First-principles data

Calculations on Li4TeSeO8 (Amm2) with PBE+D3(BJ) (remark: doubtful: it includes the strain energy of another functional's geometry) yield an enthalpy of mixing ΔH_mix from the Cmcm end members Li2SeO4 and Li2TeO4 of 8.273 meV per atom.